DD-RSH-CAM predicts that boron at an interstitial site (B_i) in ordered Hf0.5Zr0.5O2 (space group P2_1, No. 4) (chemically ordered alloy) has a B–O nearest-neighbour bond length for charge +3 of 1.44 Å and a B–O nearest-neighbour bond length for charge -1 of 1.48 Å.
r²SCAN predicts that boron incorporated on the gallium sublattice (BGa) in alpha-Ga2O3 (remark: this charge state isn't settled) has a B–O nearest-neighbour bond length for charge +4 of 1.39 Å, a distance of the B atom from the lattice site, charge +4 of 0.94 Å, a B–O nearest-neighbour bond length for charge +3 of 1.43 Å, a distance of the B atom from the lattice site, charge +3 of 0.83 Å, a B–O nearest-neighbour bond length for charge +1 of 1.41 Å and a distance of the B atom from the lattice site, charge +1 of 0.78 Å.
DD-RSH-CAM gives boron incorporated on the magnesium sublattice (BMg) in B1 MgO a B–O nearest-neighbour bond length for charge +1 of 1.39 Å, a distance of the B atom from the lattice site, charge +1 of 0.95 Å, a B–O nearest-neighbour bond length for charge 0 of 1.52 Å, a distance of the B atom from the lattice site, charge 0 of 0.72 Å, a B–O nearest-neighbour bond length for charge -1 of 1.32 Å and a distance of the B atom from the lattice site, charge -1 of 0.68 Å.
HSE06 predicts that boron incorporated on the oxygen sublattice (BO) in cubic Dy2O3 has a B–O nearest-neighbour bond length for charge +2 of 1.40 Å, a distance of the B atom from the lattice site, charge +2 of 2.33 Å, a B–O nearest-neighbour bond length for charge 0 of 1.48 Å, a distance of the B atom from the lattice site, charge 0 of 1.67 Å, a B–O nearest-neighbour bond length for charge -1 of 1.59 Å and a distance of the B atom from the lattice site, charge -1 of 1.65 Å.
DD-RSH-CAM predicts that boron incorporated on the zirconium sublattice (BZr) in tetragonal ZrO2 has a B–O nearest-neighbour bond length for charge +3 of 1.37 Å, a distance of the B atom from the lattice site, charge +3 of 1.26 Å, a B–O nearest-neighbour bond length for charge -1 of 1.34 Å and a distance of the B atom from the lattice site, charge -1 of 1.39 Å.
HSE06 predicts that boron at an interstitial site (B_i) in monoclinic HfO2 has a B–O nearest-neighbour bond length for charge +3 of 1.44 Å, a B–O nearest-neighbour bond length for charge +1 of 1.41 Å and a B–O nearest-neighbour bond length for charge -1 of 1.41 Å.